Computed values

Crystal & Space group & System & Method & Hole eff. mass (directional harmonic avg.) [m_0] & ΔE vs. the undeformed cell [meV/atom] & Mean in-plane stress σ$_∥$ (positive = tensile) [GPa] \\
\hline
Mo$_2$SSe$_3$ & Pmn2$_1$ & (001)-plane biaxial strain: -2.4%, cell clamped out of plane & r²SCAN+D3(BJ) & 0.996 & 19.03 & -6.508 \\